DFT results

According to r2SCAN+rVV10, the etch step ClF3(g) → ClF (on 1 N) + 2 F (each on 1 Ga) (ClF3 breaking its Cl-F bond) on clean GaN(101̄0) surface (0.99 nm² surface cell) (remark: the path was followed in a higher electronic state; charges from the smooth valence density) has a Σq_Bader (gas-derived atoms, products adsorbed) of -1.41 e.

At the r2SCAN+rVV10 level, the reaction H2O → OH* + H* (dissociative adsorption) on clean monoclinic HfO₂(1̄11) (1.31 nm² supercell) (remark: charges from the smooth valence density) shows a Q_Bader (gas-derived atoms, transition state) of -0.02 e and a q_Bader of the atoms that came from the gas, with the products adsorbed of 0.00 e.

According to r2SCAN+rVV10, the etch step (*N)2(*NH)SiF + HCl(g) → (*N)(*NH)SiClF + *NH (HCl breaking the Si-N back bond (to *N)) on β-Si₃N₄(0001) with a mixed termination of 6.0 NH and 6.0 F per nm² (1.50 nm² surface cell) (remark: charges from the smooth valence density) has a Σq_Bader (gas-derived atoms, products adsorbed) of -0.26 e.